DFT results

Crystal  Symmetry  Theory  Highest hole effective mass in any crystal direction [m_e]  Splitting between the top two valence bands at the VBM [eV]  Minimum CB to CB+1 separation ΔE_min around the CBM [eV]  Minimum splitting between the top two valence bands near the VBM [eV]  avg. intralayer hole eff. mass [m_e]
1T-Sc₂CCl₂  P3̄m1  r²SCAN+rVV10  44.67  0.00  2.95  0.00  1.29